Computed values

When tetragonal Co₂RhNb [P4/mmm, #123] is calculated with MACE-MPA-0 (machine-learned potential), the c44 is 144.2 GPa, the Poisson's ratio (Voigt–Reuss–Hill average) is 0.303, the speed of sound (longitudinal, polycrystalline) is 6.329 km s⁻¹, the transverse sound velocity vt of the polycrystalline aggregate is 3.363 km s⁻¹ and the θD from the mean sound velocity is 474.0 K.

When trigonal NbTaSi [P3m1, #156] is calculated with MACE-MPA-0 (machine-learned potential), the c44 is 44.00 GPa, the Poisson's ratio (Voigt–Reuss–Hill average) is 0.416, the speed of sound (longitudinal, polycrystalline) is 4.369 km s⁻¹, the transverse sound velocity vt of the polycrystalline aggregate is 1.659 km s⁻¹ and the θD from the mean sound velocity is 217.0 K.